Simulation summary

With GGA-PBEsol, we obtain for neutral antisite vanadium on the manganese sublattice in ZrVMn4 in F-43m (24-atom host supercell) a near-Fermi-level density of states (DOS, window half-width ≈ 0.4 eV) of 1.433 states/eV per atom, a degree of spin polarisation around E_F of 7.02 %, a total magnetic moment per cell of 6.56 μ_B and a largest atomic spin magnetic moment of 0.561 μ_B.
Calculations on a zinc atom occupying a copper lattice site in Pt2AuCu in P63/mmc (dopant: Zn, 12.5%) with WC yield a near-Fermi-level density of states (DOS, window half-width ≈ 0.4 eV) of 0.613 states/eV per atom.
With LDA, we obtain for Co3Sn4 in R-3m a near-Fermi-level density of states (DOS, window half-width ≈ 0.4 eV) of 0.969 states/eV per atom.
With AM05, we obtain for BaRhB in P4/nmm a near-Fermi-level density of states (DOS, window half-width ≈ 0.4 eV) of 0.599 states/eV per atom.
With GGA-PBEsol, we obtain for a neutral nickel-site vacancy (site 5 of 5) in Ni14GaAl in P4/mmm (32-atom host supercell) a near-Fermi-level density of states (DOS, window half-width ≈ 0.4 eV) of 1.362 states/eV per atom, a degree of spin polarisation around E_F of -38.85 %, a total magnetic moment per cell of 10.47 μ_B and a largest atomic spin magnetic moment of 0.543 μ_B.
Calculations on Ca2Cu4Ga3Si in P-4m2 with HSE12s yield a near-Fermi-level density of states (DOS, window half-width ≈ 0.4 eV) of 0.348 states/eV per atom.
Calculations on YAuSi in P63/mmc with r²SCAN+D3(BJ)-ATM+SOC yield a near-Fermi-level density of states (DOS, window half-width ≈ 0.4 eV) of 0.391 states/eV per atom.
Calculations on a chlorine atom occupying a selenium lattice site in AgInSe2 (silver indium selenide) in R-3m (sublattice concentration 1/26) with r²SCAN yield a near-Fermi-level density of states (DOS, window half-width ≈ 0.4 eV) of 0.177 states/eV per atom.